Simulation summary

| Crystal | Symmetry | Functional | Result |
|---|---|---|---|
| Na2CdPbO4 | P2/m | DFT-PBEsol | shear modulus (Hill average) 46.02 GPa; Young's modulus (Hill average) 116.9 GPa; Poisson's ratio (Hill average) 0.270; longitudinal speed of sound in a polycrystal 4.656 km/s; transverse speed of sound in a polycrystal 2.613 km/s |
| La2OsRhSi4 | Amm2 | PET-OMAD-S (machine-learned potential) | shear modulus (Hill average) 68.99 GPa; Young's modulus (Hill average) 173.4 GPa; Poisson's ratio (Hill average) 0.256; longitudinal speed of sound in a polycrystal 5.238 km/s; transverse speed of sound in a polycrystal 2.998 km/s; elastic Debye temperature 375.1 K |